Calculated properties

Formula	Case	Method	Remark	Result
short-circuited Ir/o-Hf0.5Zr0.5O2/Ir heterostructure (polar Pca2_1 phase, all layers (111)-oriented)	6 cation planes thick, ordered alloy, fcc Ir strained to fit the film, abrupt single-domain model, polarization counted from cubic fluorite, polarized from bottom to top, with one O vacancy just above cation plane 1 from the bottom (by its place in the cubic fluorite), on a site that is threefold in the bulk, one per 45 Å², neutral cell	r²SCAN+rVV10	not checked against measurements	defect-induced Bader electron gain of the bottom electrode's own atoms 0.91; number of electrons accepted from the defect by the atoms of the top electrode itself, from Bader charge analysis 0.00
TiN/o-ZrO2/TiN stack in short circuit ((001)-oriented Pca2_1 film, Ti-terminated (111) electrodes)	8 cation planes thick, rock-salt TiN strained to fit the film, abrupt single-domain model, polarization counted from cubic fluorite, polarized from bottom to top, with one O moved from the film's outermost layer into the electrode at the top interface, one per 80 Å², neutral cell	r²SCAN+rVV10	not checked against measurements; an electrode reconstructed; the defect may be spread over several sites	defect-induced Bader electron gain of the bottom electrode's own atoms 0.04; number of electrons accepted from the defect by the atoms of the top electrode itself, from Bader charge analysis -0.71; Bader charge, displaced O atom -1.46 e; penetration of the moved O beyond the electrode's first metal layer 1.09 angstrom